{"compound": "bare Cu(111)", "system": "reaction [C4H9S]* + AlH3(NMe3) → [C4H9S]AlH3* + NMe3 (AlH3(NMe3) = trihydrido(trimethylamine)aluminium) at a full inhibitor layer of butanethiol (bound by BuSH → C4H9S* + ½ H2; 6.1 per nm²), 1.48 nm² cell, gas at 10 Pa", "method": "transition-state theory on r2SCAN+rVV10", "remark": "not checked against measurements; a higher saddle may lie on the way; with estimated vibrations", "lg(A/s⁻¹) for the forward reaction of the adsorbed reactant, T = 250 °C": 12.3, "log10 of the rate constant from the adsorbed state in s⁻¹ at 250 °C": -10.9}
{"compound": "amorphous SiO₂ with 4.1 OH/nm²", "system": "reaction O-H* + HfCl4 → O-HfCl3* + HCl at a full inhibitor layer of octylphosphonic acid (bound by OctPO3H2 + OH* → PC8H18O3* + H2O; 4.1 per nm²), less one molecule per cell,, lateral cell area 1.45 nm², under 10 Pa of gas", "method": "transition-state theory on r2SCAN+rVV10", "remark": "not checked against measurements; from a constrained structure, not a true saddle; one patch of a glass that a learned potential made; the reference layer relaxed to a lower form; the slab has a lower form; the top may be a constrained point on the way into the layer; with estimated vibrations", "lg(A/s⁻¹) for the forward reaction of the adsorbed reactant, T = 250 °C": 12.1, "log10 of the rate constant from the adsorbed state in s⁻¹ at 250 °C": 8.6}
{"compound": "amorphous Al₂O₃ with 7.2 OH/nm²", "system": "reaction [C6H6N]* + GaCl3 → Cl* + [C6H6N]GaCl2 at a full inhibitor layer of aniline (bound by aniline + OH* → C6H6N* + H2O; 4.5 per nm²), lateral cell area 1.11 nm², under 10 Pa of gas", "method": "transition-state theory on r2SCAN+rVV10", "remark": "not checked against measurements; an unconfirmed saddle; one patch of a glass that a learned potential made; the slab has a lower form; with estimated vibrations", "lg(A/s⁻¹) for the forward reaction of the adsorbed reactant, T = 250 °C": 13.1, "log10 of the rate constant from the adsorbed state in s⁻¹ at 250 °C": -4.0}
{"compound": "bare Ru(0001)", "system": "reaction [C5H14NSi]* + Hf(MeCp)2Me2 → Me* + [C5H14NSi]Hf(MeCp)2Me* (Hf(MeCp)2Me2 = dimethylbis(methylcyclopentadienyl)hafnium) at a full inhibitor layer of (dimethylamino)trimethylsilane (bound by SiMe3(NMe2) → SiC5H14N* + ½ H2; 1.9 per nm²), 1.57 nm² cell, gas at 10 Pa", "method": "transition-state theory on r2SCAN+rVV10", "remark": "not checked against measurements; from a constrained structure, not a true saddle; the top may be a constrained point on the way into the layer; with estimated vibrations", "lg(A/s⁻¹) for the forward reaction of the adsorbed reactant, T = 250 °C": 11.2, "log10 of the rate constant from the adsorbed state in s⁻¹ at 250 °C": 4.0}